Calculated properties

r2SCAN gives the scandium cadmium indium oxide ScCdInO4 (R3m) an electron effective mass m* of 0.27 mₑ.
TPSS gives Be2SnGeP2As2 (C2) an electron effective mass m* of 0.33 mₑ.
r2SCAN gives Al4PN3 (Pm-3m) an electron effective mass m* of 0.27 mₑ.
r2SCAN+SOC predicts that the actinium aluminum indium telluride Ac2AlInTe4 (Pm) has an electron effective mass m* of 0.39 mₑ.
WC predicts that Al3PAs2 (I-4m2) (remark: doubtful) has an electron effective mass m* of 0.32 mₑ.
r2SCAN predicts that the potassium rhodium sulfide KRhS2 (P-3m1) has an electron effective mass m* of 0.46 mₑ.
HSE06 predicts that Ag2ZnPbS4 (I-4) has an electron effective mass m* of 0.13 mₑ.
r2SCAN+D3(BJ) predicts that P2Te2S (R-3m) has an electron effective mass m* of 0.10 mₑ.
HISS+SOC gives Mg2Nb2S7 (C2/m) an electron effective mass m* of 0.58 mₑ.
r2SCAN+rVV10 gives Mg3ZnS3Te (R3m) an electron effective mass m* of 0.29 mₑ.
r2SCAN gives GaB4P4Sb (I-4) an electron effective mass m* of 0.31 mₑ.
r2SCAN predicts that LuBS3 (C2/m) (remark: doubtful: two programs disagree under PBEsol) has an electron effective mass m* of 0.91 mₑ.
PBEsol predicts that SrBe2PAs (I4mm) has an electron effective mass m* of 0.60 mₑ.
r2SCAN predicts that MgZn5Se4Te2 (P31m) has an electron effective mass m* of 0.15 mₑ.
TASK predicts that Ge2AlTaO6 (Pmm2) has an electron effective mass m* of 0.42 mₑ.
PBEsol+U gives the scandium lithium oxide ScLiO2 (P63/mmc) an electron effective mass m* of 0.57 mₑ.
r2SCAN gives Cs4TeSeS4 (Cm) an electron effective mass m* of 0.63 mₑ.
LMBJ gives SrCdS2O8 (P-3m1) an electron effective mass m* of 0.83 mₑ.
PBEsol+D3(BJ)+SOC predicts that RbNaTe (P4/nmm) has an electron effective mass m* of 0.21 mₑ.
HSE06 predicts that YSi2TaO8 (I-4m2) has an electron effective mass m* of 1.94 mₑ.
HSE06 predicts that ZnCdHg3STe4 (Cm) has an electron effective mass m* of 0.05 mₑ.
MS1 gives the rubidium copper gold carbide Rb2CuAuC4 (Pmmm) an electron effective mass m* of 0.43 mₑ.
LDA gives the cesium palladium hydride Cs2PdH6 (Fm-3m) an electron effective mass m* of 1.02 mₑ.
r2SCAN+D3(BJ) gives the lithium magnesium zinc hydride Li2MgZnH6 (R3) an electron effective mass m* of 0.42 mₑ.
PBEsol predicts that Cs2Ag3H5 (C2/m) has an electron effective mass m* of 0.88 mₑ.
r2SCAN+SOC predicts that the potassium sodium yttrium iodide K2NaYI6 (R3) (remark: doubtful) has an electron effective mass m* of 2.93 mₑ.
r2SCAN+D4 predicts that SrCaSF2 (P4/mmm) (m/n superlattice, m = 2, n = 2) has an electron effective mass m* of 0.71 mₑ.
PBEsol predicts that the indium copper chloride In3CuCl4 (I-42m) has an electron effective mass m* of 0.75 mₑ.
AM05 gives KIBr2 (R-3m) an electron effective mass m* of 0.91 mₑ.
r2SCAN+D4 gives K3SeO4H (P-43m) an electron effective mass m* of 1.72 mₑ.
PBEsol gives PdTeO4 (C2/c) an electron effective mass m* of 2.42 mₑ.
mBJ gives SrB2Te4 (Cccm) an electron effective mass m* of 0.42 mₑ.